Simulation summary

* Cs3Bi2Ta3O12 [C2/m]: r2SCAN+rVV10 density 6.52 g/cm³, energy relative to competing phases 62 meV atom⁻¹, cohesive energy of the solid 5.78 eV per atom
* LiHgZnInSe2S2 [#1]: r2SCAN+rVV10 density 5.30 g/cm³, energy relative to competing phases 34 meV atom⁻¹, cohesive energy of the solid 3.09 eV per atom
* OsSi [Pm-3m]: r2SCAN density 14.33 g/cm³, energy relative to competing phases 27 meV atom⁻¹, cohesive energy of the solid 6.74 eV per atom, electronic density of states at the Fermi level N(EF) 0.13 per eV per atom [measured: density 13.98 g/cm³ (CsCl type)]
* Ta48MnSi15 [#1]: r2SCAN density 14.17 g/cm³, energy relative to competing phases 17 meV atom⁻¹, cohesive energy of the solid 7.55 eV per atom, electronic density of states at the Fermi level N(EF) 0.57 per eV per atom
* Al4Si3P8 [P3m1]: r2SCAN density 2.45 g/cm³, energy relative to competing phases 100 meV atom⁻¹, cohesive energy of the solid 4.08 eV per atom
* Ca2NbSbO7 [Ima2]: r2SCAN density 4.80 g/cm³, energy relative to competing phases 28 meV atom⁻¹, cohesive energy of the solid 5.73 eV per atom
* Ta4Ni3P4 [#6]: r2SCAN density 11.45 g/cm³, energy relative to competing phases 25 meV atom⁻¹, cohesive energy of the solid 6.19 eV per atom, electronic density of states at the Fermi level N(EF) 0.13 per eV per atom
* Sr2CoUO6 [P21/c]: r2SCAN+U density 6.82 g/cm³, energy relative to competing phases 12 meV atom⁻¹
* K2La5In2Te6 [P63mc]: r2SCAN+rVV10 density 5.55 g/cm³, energy relative to competing phases 13 meV atom⁻¹, cohesive energy of the solid 4.45 eV per atom, electronic density of states at the Fermi level N(EF) 0.23 per eV per atom
* Sb32O47Se [#1]: r2SCANh density 5.54 g/cm³, energy relative to competing phases 30 meV atom⁻¹
* K2BiS2 [P-1]: r2SCAN+rVV10 density 3.61 g/cm³, cohesive energy of the solid 3.10 eV per atom
* V5S8 (pentavanadium octasulfide) [#12]: r2SCAN density 3.76 g/cm³, energy relative to competing phases -21 meV atom⁻¹, cohesive energy of the solid 4.81 eV per atom [measured: density 3.9 g/cm³ (single crystal, F2/m setting, measured density)]